C adatom on Mo(110) by r2SCAN+rVV10 (remark: this method missed its lab check on barriers) -> hopping diffusion barrier in the easiest direction 1.100 eV
N adatom on Cu(100) by RPBE (remark: the same calculation in r2SCAN+rVV10 missed its lab check on barriers) -> hopping diffusion barrier in the easiest direction 1.439 eV